First-principles data

We ran r²SCAN+U on Mn₃MoO₆ (R3) and found that its energy gain of noncollinear order over the lowest collinear state is 0.0 meV per magnetic atom, its energy gain of noncollinear order at fixed geometry is 0.0 meV per magnetic atom, its energy gain of noncoplanar order over the lowest coplanar or collinear state is 0.0 meV per magnetic atom, its E(trial's own order) − E(lowest order found, collinear or not) is 0.0 meV per magnetic atom, its m_net per magnetic atom (spins free to rotate) is 1.25 μ_B and its magnetization allowing for noncollinear spins is 0.51 T.